Calculated properties

1. InRu4Zr5 (P4/mmm, no. 123), ε = +2.4% along [100], all other strain components zero: mBEEF (remark: doubtful) density of states within about 0.2 eV of the Fermi level 0.333 states/eV per atom
2. Sc3CoCu2Al3 (P-62m): TPSS density of states within about 0.2 eV of the Fermi level 0.912 states/eV per atom
3. Nb2WV2 (R-3m, no. 166), at the lattice parameters of V2WMn2: r2SCAN+SOC density of states within about 0.2 eV of the Fermi level 0.910 states/eV per atom
4. Sn4NiPd (P4/mmm, no. 123), +2.25% axial strain in the [001] direction: DFT (r2SCAN) density of states within about 0.2 eV of the Fermi level 0.390 states/eV per atom, energy relative to the unstrained cell 3.252 meV/atom, uniaxial stress, positive in tension 2.159 GPa
5. Cu2LuSi (Cmcm, no. 63): vdW-DF-C09 density of states within about 0.2 eV of the Fermi level 0.411 states/eV per atom
6. SnGaPt2Mg4 (P-6m2, no. 187), -0.5% axial strain in the [1-100] direction: DFT (r2SCAN) density of states within about 0.2 eV of the Fermi level 0.163 states/eV per atom, energy relative to the unstrained cell 0.183 meV/atom, uniaxial stress, positive in tension -0.654 GPa
7. Cu3Ag5 (P2/m, no. 10), +1.6% (001) biaxial strain, out-of-plane dimension fixed: HISS density of states within about 0.2 eV of the Fermi level 0.247 states/eV per atom
8. CuNiPdY3Si3 (P-6, no. 174), +2.4% (0001) biaxial strain, out-of-plane dimension fixed: HISS density of states within about 0.2 eV of the Fermi level 0.212 states/eV per atom, energy relative to the unstrained cell 14.34 meV/atom, mean in-plane stress, positive in tension 5.170 GPa